Computed values

- Hf3V3Al6C10 (P-3m1): DFT-PBEsol formation energy -0.37 eV per atom
- CsRbH2 (P4/mmm): DFT (r2SCAN) lowest optical phonon at the zone centre (negative if imaginary) 32.52 cm⁻¹
- Sr2BiTaO6 (Pmm2): DFT-PBE (remark: doubtful: it includes the strain energy of another functional's geometry) formation energy -2.44 eV per atom
- LuTeF (R-3m): DFT-PBEsol (remark: doubtful: the gap is so narrow that the bands may be inverted) hole mass (harmonic mean over directions) 0.241 m_e
- NbMoSe3S (P3m1), +3% biaxial strain in the (0001) plane: DFT (LDA) density of states at the Fermi level 0.529 states/eV per atom
- Mg3SnO (Pm-3m): DFT-PBEsol volume 16.4 Å³ per atom
- PbGe3SSe3 (Pm): rev-vdW-DF2 mean distance from the Pb site to its 3 nearest neighbours 2.932 Å
- Ge2Sc2Te5 (P3m1): optB88-vdW (remark: doubtful: it includes the strain energy of another functional's geometry) energy relative to the P-3m1 order with 29% unlike pairs 2.089 meV/atom
- Cs2AuF4 (I4/mmm): MS2 density of states within about 0.2 eV of the Fermi level 0.389 states/eV per atom
- WMoTa2S8 (P3m1), at 1 GPa: PBE+D3(BJ) lattice constant a 3.217 Å, lattice constant c 23.76 Å, density 7.003 g/cm³, mean distance to the nearest neighbour 2.430 Å, shortest distance from Ta to its first shell of neighbours 2.444 Å, longest distance from Ta to its first shell of neighbours 2.449 Å
- Cd4S2SeTe (P3m1): DFT-PBE density 5.084 g/cm³, mean distance to the nearest neighbour 2.622 Å, lattice constant a 4.357 Å, lattice constant c 14.31 Å, mean distance from the Cd site to its 4 nearest neighbours 2.677 Å
- Y2InGaO6 (R3), at 8 GPa: DFT (r2SCAN) lattice constant a 5.460 Å, lattice constant c 14.26 Å, density 6.202 g/cm³, mean distance to the nearest neighbour 2.047 Å, shortest distance from O to its first shell of neighbours 1.973 Å, longest distance from O to its first shell of neighbours 2.364 Å
- B2 RuAl (Pm-3m), -2.4% biaxial strain in the (001) plane: DFT (r2SCAN) density of states within about 0.2 eV of the Fermi level 0.715 states/eV per atom, mean Fermi velocity 5.999 10⁵ m/s, energy relative to the unstrained cell 19.11 meV/atom, mean in-plane stress, positive in tension -9.710 GPa
- InGaPSb (R3m), at 3 GPa: HSE06@PBE calculated band gap 0.83 eV
- HfZrO4 (R-3m), at 1.5 GPa: SCAN hole mass (harmonic mean over directions) 0.706 m_e
- BiOI (Pnma): DFT (LDA) calculated band gap 1.86 eV [experiment: BiOI (tetragonal, P4/nmm): band gap 1.7 eV]